Simulation summary

When GaAs [#216] (constant hydrostatic P = 8 GPa, tension ∥ [100], other σij relaxed, σ and ε referenced to the state under P alone) is calculated with DFT-r2SCAN (remark: past the first instability in r2SCAN), the minimum acoustic wave modulus ρv_min² (27.5% strain in tension) is -1.7 GPa.

We ran DFT-r2SCAN on Al [#225] (tensile loading in the [211] direction, uniaxial stress state) (remark: past the first instability in r2SCAN) and found that its minimum acoustic wave modulus ρv_min² (15% strain in tension) is 0.0 GPa.

When LiNbO3 [#161] (LiNbO3-type crystal, [1-100] shear loading on (0001), cell otherwise free to relax) is calculated with DFT-r2SCAN, the stiffness of the softest long-wavelength acoustic mode at a shear strain of 14% is 5.6 GPa.

When Mo [#229] (hydrostatic tensile loading) is calculated with DFT-r2SCAN, the ρv² of the softest acoustic branch in the long-wave limit (mean linear strain ε = 4%) is 68.4 GPa.